DFT results

r2SCAN ΔSCF on r2SCAN+rVV10 geometries gives a C atom (in C4H8O; bonded to 2 H and 2 C; one of 2 alike) of reacted butanal (inserted into a surface Si-O bond) on amorphous SiO2 with 4.1 F per nm² (coverage 0.69 per nm²) (remark: not checked against measurements; one small patch, and a learned potential made the glass; the surface is metastable, as it has a lower form; other products may be lower) a core-level C 1s binding-energy shift (relative to C bonded to 2 H and 2 C in gaseous butanal, 1.50 and 1.52 Å from its heavy neighbours) of -0.79 eV, an initial-state part of the C 1s shift (relative to C bonded to 2 H and 2 C in gaseous butanal, 1.50 and 1.52 Å from its heavy neighbours) of 0.06 eV and a final-state (screening) part of the C 1s shift (relative to C bonded to 2 H and 2 C in gaseous butanal, 1.50 and 1.52 Å from its heavy neighbours) of -0.85 eV.